We ran RPBE on a vanadium atom occupying an aluminum lattice site in NiAl (space group Pm-3m, no. 221) (remark: not checked against measurements) and found that its relative formation energy of V (most stable site = 0) under extreme Ni-rich conditions, at which a native defect forms at no energy cost is 0.00 eV, its relative formation energy of V (most stable site = 0) under extreme Al-rich conditions, at which a native defect forms at no energy cost is 0.41 eV and its formation energy relative to the most stable V site, at the midpoint of the chemical potential range is 0.00 eV.